Calculated properties

- 2H-CuScO2 (space group P63/mmc), Mg on Cu's site: r2SCAN with HSE06 band edges (remark: further charges may be stable) ZPL position for hole capture by a center of charge -1 2.53 eV, Franck–Condon relaxation energy on hole trapping by the -1 charge state 0.83 eV, mean energy of the phonons coupled to hole capture by a centre of charge -1 49 meV, classical energy barrier for hole capture by multiphonon emission at charge -1 0.88 eV, free-to-bound emission peak (radiative hole capture, initial q = -1) 1.71 eV, full width at half maximum of the emission band at room temperature for hole capture at charge -1 0.55 eV